Computed values

Compound; Symmetry; Theory; Remark; Distance from rhodium to the closest atom in its first coordination shell [Å]; Distance from rhodium to the furthest atom in its first coordination sphere [Å]
RhCoRu2Ni2; No. 8; DFT-PBEsol; -; 2.552; 2.640
RhMnNi2Se8; No. 12; r2SCAN+rVV10; not the ground state; 2.454; 2.472